With r2SCAN-D4/SMD//B3LYP-D4, we obtain for the wet-etch reaction in which HF in water breaks the Si-Si bond of silicon modeled as a Si(OH)3-SiH3 cluster (1 M etchant, 6 more waters treated explicitly, associative channel, distinct from the lowest-lying path found) (remark: this method missed its lab check) a free energy of activation ΔG_act (25 °C, max. rise from reactants or any prior minimum) of 69.0 kJ/mol.
Calculations on Al0.67Sc0.33N:Ca,O (rock salt, Ca cation fraction 8.33%, O anion fraction 8.33%) (unstressed, disorder represented by a single Al28Sc16Ca4N44O4 quasirandom cell) with PBEsol (remark: the same calculation in r2SCAN+rVV10 missed its lab check) yield an energy relative to the wurtzite-type (B4) structure of 63.7 meV per formula unit.
Calculations on the reaction RuCpEt(CO)2 → Ru(C5H5)Et(CO)* + CO* (RuCpEt(CO)2 = dicarbonyl(cyclopentadienyl)(ethyl)ruthenium) at a full inhibitor layer of (dimethylamino)trimethylsilane (bound by SiMe3(NMe2) → SiC5H14N* + ½ H2; 1.9 per nm²) on clean (0001) surface of ruthenium (1.57 nm² slab cell, gas phase at 10 Pa) with transition-state theory on optB88-vdW//r2SCAN+rVV10 (remark: not checked against measurements; from a constrained structure, not a true saddle; the inhibitors move aside, over an unknown barrier; the top may be a constrained point on the way into the layer; with estimated vibrations) yield an Arrhenius activation energy at 250 °C, relative to the adsorbed state of 0.41 eV, a log10[k(250 °C)/s⁻¹] for the adsorbed precursor state reacting of 8.2, a base-10 logarithm of the reverse rate coefficient in s⁻¹ at 250 °C of -6.7 and a log10 γ (γ = reaction probability per collision) at 250 °C of -4.5.
With HSE06, we obtain for the point defect V_{Zr} in monoclinic zirconium(IV) oxide (charge -3, spin 1/2, about C1 symmetry, nucleus: Zr with 7 O at 1.96 to 2.32 Å, 4.68 Å from the atom with the most spin) (remark: this charge is never the stable one; the isotropic part is numerically unsure by about 3 MHz; the isotropic part lacks core polarization) an isotropic hyperfine parameter a for zirconium-91 of -1.51 MHz.
Calculations on an O atom (bonded to 1 In and 2 Ga; 3.22 Å from the defect) (the lower in coupling of 2 such) at interstitial H (charge -1; as H on metal; nearest metals Zn at 1.7 Å, In at 1.9 Å, Ga at 2.9 Å, In at 3.1 Å and Ga at 3.5 Å) in amorphous InGaZnO4 generated with a cooling rate of 270 K/ps with HSE06 on r2SCAN geometries (remark: such values missed their lab check; a learned potential made the glass; usually not the lowest form at this charge; includes a lasting rearrangement of the glass) yield a ¹⁷O C_Q of 4.75 MHz.
Calculations on the gas-phase reaction SiH3(NHMe) → SiH3 + NHMe with a collision-limit estimate on CCSD(T)//PBE0-D3(BJ) (remark: not checked against measurements) yield an upper limit of log10 k∞ (k∞ in s⁻¹) at 200 °C of -25.7, an upper limit of log10 k∞ (k∞ in s⁻¹) at 300 °C of -18.1 and an upper limit of log10 k∞ (k∞ in s⁻¹) at 400 °C of -12.7.
Calculations on an isolated pair of neutral Cd and La atoms (lowest electronic state found, classical scattering by the repulsive part of the potential, by centre-of-mass energy) with scalar-relativistic MP2 (remark: not checked against measurements; less sure, as one determinant describes the pair poorly) yield a diffusion cross-section Q⁽¹⁾ at E = 100 eV of 5.62 Å², a diffusion cross-section Q⁽¹⁾ at E = 300 eV of 3.59 Å², a diffusion cross-section Q⁽¹⁾ at E = 1000 eV of 2.07 Å² and a diffusion cross-section Q⁽¹⁾ at E = 3000 eV of 1.11 Å².
With HSE06 ΔSCF on r2SCAN+rVV10 geometries, we obtain for an Al atom (bonded to O and 2 C, and to O of the surface) of intact adsorbed AlMe2(OiPr) on α-quartz SiO2(0001) with a geminal silanol surface concentration of 9.7 × 10¹⁴ cm⁻² (θ = 0.70 nm⁻²) (remark: not checked against measurements) an Al 2p3/2 core-level shift relative to Al bonded to O and 2 C in gas-phase AlMe2(OiPr) of -0.93 eV.
With PBEsol, we obtain for the band of the Hf-Cl stretch of Cl bonded to Hf (the higher in wavenumber of 2 such; one mode per cell) at the reacting site after the step O-H* + HfCl4 → O-HfCl3* + HCl on germanium (100)-(2×1) surface with one OH group and one hydrogen atom per dimer and the groups lined up on one side of the row (1.3 nm² surface cell) (remark: not checked against measurements; the product may have lower forms) an infrared intensity per cell for polarization perpendicular to the surface of 33 km/mol.
With rev-vdW-DF2, we obtain for N(CH3)2* + CH3OH* → HN(CH3)2* + CH3O* on Mo(111) (remark: this method missed its lab check) an ETS − EIS, with the reactants adsorbed separately as the initial state of 0.28 eV.
Calculations on YIr2Si2 [I4/mmm] with HSE06 (remark: not checked against measurements) yield an AFS (sum of spin-up and spin-down) of 17.0 Å⁻², an average Fermi velocity of 8.34 ×10⁵ m/s and a g(EF), electronic density of states per atom at the Fermi level of 0.232 states/(eV atom).
With ωB97M-V/C-PCM//B3LYP-D4, we obtain for the aqueous cleavage of the Si-N bond of SiH3-NHSiH3 (a cluster model of hydrogen-rich nitride or polysilazane) by HF2⁻ (3 further explicit waters, etchant at 1 mol/L, associative path) (remark: this method missed its lab check; no saddle was found, so a constrained structure stands in for it) a ΔG‡(TS2) with respect to the separated reactants for Si–N bond scission at 25 °C of 16.7 kJ/mol.
With HSE06-D3//r2SCAN+rVV10, we obtain for Si(nPr)(OMe)3 adsorbed on Si(100)-(2×1), with one OH and one H on each dimer, and every OH on the same side of the row (adsorbed without dissociation, 0.42/nm²) (remark: not checked against measurements) an E_ads (negative for stable adsorption) of -0.88 eV.
Calculations on Sn substituting for one Rh atom at a depth of 0.2 Å in Al/Rh-terminated RhAl(110) (structural relaxation displaces tin from the site) with r2SCAN+rVV10 on rescaled rev-vdW-DF2 geometries (remark: the same calculation in rev-vdW-DF2 missed its lab check on pure metals) yield an E_f(Sn_Rh) with μ_Sn from solid α-Sn and μ_Rh from solid Rh of 1.29 eV and a seg. energy (ref. like site at depth 4.3 Å, negative favors this site) of -3.45 eV.
With r²SCAN, we obtain for an O atom (bonded to 2 In and 2 Zn; 3.17 Å from the defect) at an O vacancy (charge +2; the missing O was bonded to 1 In and 3 Zn; nearest metals Zn at 2.0 Å, Zn at 2.0 Å, Zn at 2.3 Å, In at 2.7 Å and In at 3.3 Å) in amorphous In-Zn oxide (In:Zn = 2:1) (remark: not checked against measurements; a learned potential made the glass; without the cell's charged background, about 0.2 eV higher per unit of positive charge; with the core hole its sign may differ) an initial-state O 1s core-level binding energy shift relative to the O average in the defect-free film of 0.01 eV and an initial-state oxygen 1s core-electron binding energy minus that of the same atom without the defect of 0.23 eV.
With HSE06, we obtain for the point defect Sb_{P} in In4AsP3 [No. 215] (ordered structure, atoms exchanged with the bulk elements) (remark: not checked against measurements) a ΔHf (EF = E_VBM + Eg/2) of 0.57 eV, a most stable charge state with the Fermi level at midgap of 0.00 e and a ΔEf(q = 0) with the Fermi energy at the VBM of 0.57 eV.